DFT results

With r2SCAN ΔSCF on r2SCAN+rVV10 geometries, we obtain for a surface Ga atom (bonded to 3 As, and to Cl of the adsorbate; 0.3 Å below the adsorbate-free surface's top heavy atom) beside reacted Si2Cl6 (split into Cl5Si2 (on As) and Cl (on Ga)) on bare GaAs(110) (coverage 0.74 per nm²) (remark: its lab check passed, but had no case like this; its calibration, in a metal, may not carry over; other products may be lower) a Ga 2p3/2 core-level binding energy (CLBE, from the surface's pre-adsorption vacuum level, aligned to one measured peak) of 1121.98 eV.